DFT results

* RuO4 adsorbed on hydroxylated monoclinic HfO2(-111), with 2.3 terminal OH, 2.3 bridging OH and 2.3 H2O per nm², coverage 0.76 per nm², intact: HSE06-D3//r²SCAN+rVV10 (remark: not checked against measurements; a bond of the surface opens) adsorption energy E_ads (negative = exothermic) -0.66 eV
* bare (110) face of molybdenum, reaction phenol → C6H5O* + H* (by C-H scission), simulation cell cross-section 1.12 nm²: r²SCAN+rVV10 C–H separation at the saddle point for the bond that breaks 1.66 Å, lower limit of the transition-state imaginary frequency 1141 1/cm
* NH₂/NH-terminated β-Si₃N₄(0001) with 6.0 NH₂ nm⁻² and 6.0 NH nm⁻², F atom (bonded to W; one of 6 alike) of intact adsorbed WF6, coverage 0.67 × 10¹⁴ cm⁻²: PBEsol ΔSCF on r²SCAN+rVV10 geometries (remark: its lab check passed, but had no case like this; less sure, as electrons probably drifted into a level that the hole pulls down) F 1s XPS peak position on a binding-energy scale zeroed at the adsorbate-free surface's vacuum level and calibrated with one measured line 689.58 eV
* W–Re pair (neutral atoms, isolated), lowest electronic state found, unrestricted calculation: scalar-relativistic PBE0 (remark: unlike r2SCAN's) net number of unpaired spins at a separation of 0.6 Å 3
* freestanding Hf₀.₅Zr₀.₅O₂ membrane with (100) faces and 6 cation layers, derived from the polar oIII polymorph (Pca2_1), P ∥ c, alt. Hf/Zr planes, O swapped for 2 F on both sides, 2× per side per 26 Å²: HSE06 on r²SCAN+rVV10 geometries (remark: not checked against measurements) surface energy σ (mean of both faces, relative to the crystal and free HF and H2O at 0 K) -1.09 J m⁻², energy measured from bulk monoclinic (P21/c) and reservoirs of free HF and H₂O at 0 K -223.3 meV per cation, bulk energy of the parent phase with respect to monoclinic P21/c bulk 66.5 meV per cation, E(products) − E(reactants) per O replaced by 2 F when the clean slab reacts with HF and liberates H₂O -2.022 eV, vacuum level difference between the polar faces (positive minus negative) -0.14 eV, IE shift vs. bare film (from bulk E_v, avg. of both faces) 1.65 eV
* TiO₂(101) (anatase, clean surface), ordered monolayer of the carboxylic acid C19H38O2 (R-COOH → RCOO* + H*, R = octadecyl, H* on a surface anion): r²SCAN+rVV10 on rev-vdW-DF2 geometries (remark: this kind of calculation missed its lab check) surface density that minimises the energy per adsorbed molecule (2.58, 3.45 and 5.17 compared) 3.45 molecules/nm²
* gas-phase reaction TiCpBr3 → TiCpBr2 + Br: a collision-limit estimate on CCSD(T)//PBE0-D3(BJ) (remark: not checked against measurements) upper-bound log10 k(p→∞) at 200 °C, with k in s⁻¹ -15.8, upper-bound log10 k(p→∞) at 300 °C, with k in s⁻¹ -10.2, upper-bound log10 k(p→∞) at 400 °C, with k in s⁻¹ -6.2
* gas-phase ion-pair formation e⁻ + IrCp(PH3) → IrCp⁻ + PH3⁺ + e⁻: B2GP-PLYP-D3(BJ)//ωB97X-D3(BJ) (remark: not checked against measurements) 0 K thermochemical threshold energy 11.09 eV
* MgCl2(10-14), reaction Mg* + 2 Cl* + DME(g) → Mg vacancy + MgCl2(DME)(g) (DME = 1,2-dimethoxyethane) at a top Mg atom (originally bonded to 5 Cl), 1.56 nm² cell: r²SCAN+rVV10 (remark: not checked against measurements) overall reaction energy, normalised to the number of atoms removed 1.48 eV
* polar orthorhombic Hf₀.₅Zr₀.₅O₂ (space group Pca2_1) with 12.5% of the cations replaced by La and 12.5% by Nb, cell relaxed to zero stress, single Hf₁₂Zr₁₂La₄Nb₄O₆₄ SQS, all units switched together through Pbcm, oxygen penetrating the cation planes: DFT-LDA (remark: the same calculation in r2SCAN+rVV10 missed its lab check; real films switch at far lower fields) theoretical intrinsic coercivity from the steepest slope of the polarization-reversal path, forward 14.0 MV/cm, intrinsic coercive field from the maximum slope of the switching path, backward 14.1 MV/cm
* amorphous SiO2 with 4.1 OH per nm², (2,4-dimethylpentadienyl)(ethylcyclopentadienyl)ruthenium adsorbed on a full inhibitor layer of trimethoxy(propyl)silane (bound by Si(nPr)(OMe)3 + H* → SiC5H13O2* + CH4O; 2.8 per nm²), 1.45 nm² cell: HSE06-D3(BJ)//r²SCAN+rVV10 (remark: not checked against measurements; one patch of a glass that a learned potential made; the slab has a lower form) energy of molecular adsorption, with negative values meaning bound -0.68 eV
* InGaZnO₄ quenched into the amorphous state at 270 K ps⁻¹, O atom (neighbours Ga at 1.84 Å (which has 4 O), Ga at 1.86 Å (4 O), Zn at 2.06 Å (4 O); 3.56 Å from the defect) at an O vacancy holding one H (charge -1; as H on metal; the missing O was bonded to 2 In, 1 Ga and 1 Zn; nearest metals Ga at 1.8 Å, Zn at 1.9 Å, In at 2.3 Å, In at 3.5 Å and In at 3.6 Å): HSE06 on r²SCAN geometries (remark: such values missed their lab check; a learned potential made the glass; metals trap two of the electrons, and in HSE06 such forms are almost never as stable as charge +1; includes a lasting rearrangement of the glass) NQCC C_Q for ¹⁷O 4.33 MHz, quadrupolar asymmetry parameter η_Q 0.61
* cluster of 5 Ag atoms on a 4H-SiC(0001) surface whose top-layer Si atoms are each terminated by a single H, most stable three-dimensional or standing geometry: r²SCAN+rVV10 shortest intracluster Ag–Ag distance 2.66 Å, shortest distance to a surface H atom 2.06 Å, cluster net charge from Bader analysis 0.03 e, net spin magnetisation of the cluster by Hirshfeld partitioning 0.8 μB, adhesion energy from a single-point free-cluster reference at the supported geometry (positive if bound) 0.92 eV
* CH₃ adsorbed on the Ru(101̄5) surface: detailed balance with unit sticking on r²SCAN+rVV10//rev-vdW-DF2 (remark: the same calculation in rev-vdW-DF2 missed its lab check on binding energies) log10 of the rate constant for desorption in s⁻¹ at 200 °C -10.7, log10 of the rate constant for desorption in s⁻¹ at 300 °C -6.0, log10 of the rate constant for desorption in s⁻¹ at 400 °C -2.8
* an isolated pair of neutral Zn and Pb atoms, lowest electronic state found, spin-unrestricted: scalar-relativistic r²SCAN S² expectation value at an internuclear distance of 0.35 Å 3.02, S² expectation value at an internuclear distance of 0.4 Å 2.36, S² expectation value at an internuclear distance of 0.45 Å 0.00, S² expectation value at an internuclear distance of 0.5 Å 0.00, S² expectation value at an internuclear distance of 0.6 Å 0.00, S² expectation value at an internuclear distance of 0.7 Å 0.00
* O at an interstitial site in amorphous In-Ga-Zn oxide (In:Ga:Zn = 3:1:1 at. ratio), at a site where it rests at charge 0 as a peroxide ion, with O bonded to In at 2.19 Å, In at 2.24 Å, and O bonded to Zn at 2.05 Å, In at 2.21 Å, In at 2.22 Å, Fermi level at the conduction band minimum, against ½O2: r2SCAN meta-GGA (remark: a learned potential made the glass; not checked against measurements, and a related check on crystals missed; one site in one model) E_f (q = 0) 0.89 eV, E_f (q = -2) 0.01 eV